DFT results

Crystal & Space group & Method & Remark & Formation energy per atom [eV/atom] \\
\hline
Al$_{2}$As$_{4}$BGa & P3m1 & rev-vdW-DF2 & - & -0.2 \\
ordered Mg$_{0.5}$Zn$_{0.5}$S & R3m & PET-OMAD-S (machine-learned potential) & - & -1.1 \\
Al$_{4}$Ni$_{3}$Pt & Pmmm & HSE06 hybrid DFT & - & -0.8 \\
CaRhN & P42/mmc & r²SCAN+SOC & - & -0.7 \\
LuNi$_{4}$Sb$_{4}$Y$_{3}$ & P$\bar{4}$3m & r²SCAN+rVV10 & - & -1.0 \\
As$_{2}$Ba$_{3}$Bi & P$\bar{6}$2m & DFT (PBEsol) & - & -1.0 \\
GePb$_{2}$Se$_{2}$Te & P3m1 & r2SCAN meta-GGA & - & -0.4 \\
LiPtScSn & F$\bar{4}$3m & rMS-RPBEl & - & -1.0 \\
InAl3N3As & R3m & HSE06 hybrid DFT & doubtful: it includes the strain energy of another functional's geometry & -0.5 \\
AgPt$_{2}$Zn & P4/mmm & AM05 & - & -0.3 \\
AgPPt$_{5}$ & P4/mmm & HSE06 hybrid DFT & doubtful: it includes the strain energy of another functional's geometry & -0.3 \\
ZnLaYAl & F-43m & r²SCAN-L & - & -0.4 \\